Simulation summary

formula & system & theory & remark & result \\
\hline
one N$_{2}$ molecule on free-standing pristine monolayer InSe & - & RPBE-D3(0) on r²SCAN+rVV10 geometries & r2SCAN+rVV10 missed its lab check on the few such cases measured & adsorption energy (in its physisorption well, negative if bound) -0.093 eV; energy relative to the free gas (in its well within the opening) 2.64 eV \\
glassy InGaZnO$_{4}$ & reaction Zn-O + H2S → Zn-SH + H-O of one molecule with one Zn-O bond, at one 2.01 Å bond picked as typical, with the attacked Zn bonded to 4 O, and the leaving O to 2 Zn and 2 In at angles of 107°, 118° and 127° to the bond & PBE0-D3(BJ) on r²SCAN+rVV10 geometries & a learned potential made the glass & computed gap of the cell at Γ (before the molecule comes) 3.42 eV \\
a single Mg adatom at a B step (with a triangular microfacet) of Pt(111) & - & transition-state theory on r²SCAN+rVV10 with PBEsol's prefactor & this method missed its lab check on barriers; the slab's magnetism may be an artefact & rate per path of descending the step by a hop (25 °C) 7400 s⁻¹; rate per path of descending the step by a hop (100 °C) 400000 s⁻¹; rate per path of descending the step by a hop (250 °C) 3.8e+07 s⁻¹; rate per path of descending the step by a hop (400 °C) 4.8e+08 s⁻¹ \\
sphalerite (zinc sulfide) & substitutional potassium impurity at the zinc site & r²SCAN with HSE06 band edges + a polaron self-interaction correction & may be too deep; a charge may not be stable; the host's gap may be too narrow; this method missed its lab check & transition level above valence band (0/-1) 0.84 eV; transition level below conduction band (0/-1) 2.53 eV \\